DFT results

r²SCAN+rVV10 run on Au3Rb5O2 [Pbam, No. 55] finished: mean Bader charge on rubidium atoms = 0.79 e, mean Bader charge on gold atoms = -0.49 e, mean Bader charge on oxygen atoms = -1.24 e